First-principles data

crystal & method & remark & activation energy for Au vacancy migration along [1-10] [eV] & activation energy for Au vacancy migration along [11-4] [eV] & Au self-interstitial migration energy along [1-10] [eV] & Au self-interstitial migration energy along [11-4] [eV] \\
\hline
self-diffusion along a grain boundary in fcc Au (Σ9 symmetric tilt, plane (221), axis [1-10]) & DFT (PBEsol) & the same calculation in r2SCAN missed its lab check & 0.30 & 0.36 & 0.43 & 0.45 \\